Pb2Mg6Se7S (space group No. 8)
functional: DFT-HSE06
mean first-shell distance at the Mg site: 2.782 Å

La4Zn4Mg3In intermetallic (space group No. 6)
functional: DFT-r2SCAN
mean first-shell distance at the Mg site: 3.179 Å